1. brunogeierite (Fe2GeO4): optB86b-vdW net spin moment 1.1 μ_B/atom